| Formula | Space group | Method | Result |
|---|---|---|---|
| zinc blende BP | - | r²SCAN | maximum eigenvalue of the hole effective-mass tensor 0.35 m0; splitting between the top two valence bands at the VBM 0.00 eV; conduction-band complexity factor 8.6 |
| Cs2SiOS2 | C2/m | HSE | calculated electronic band gap 4.55 eV |
| HgZnSiTe4 | I-4 | r2SCAN+rVV10 | static dielectric constant 13.9 |
| orthorhombic Cu2CdGeO4 | C222, No. 21 | HSE | net magnetization 0.00 μ_B/atom |
| monoclinic TiSnO4 | Pc, No. 7 | r2SCAN+rVV10 | calculated density 5.69 g/cm3; decomposition energy (negative if stable) 25 meV/atom; atomisation energy per atom 5.94 eV/atom |
| orthorhombic TaO2I | Cmcm, No. 63 | r2SCAN+rVV10 | net magnetization 0.00 μ_B/atom |
| rhombohedral Ca2MgN | R-3m, No. 166 | r2SCAN+rVV10 | net magnetization 0.00 μ_B/atom |
| monoclinic LiFe2Ir2P12 | C2/m, No. 12 | r²SCAN | enthalpy of formation -0.56 eV/atom |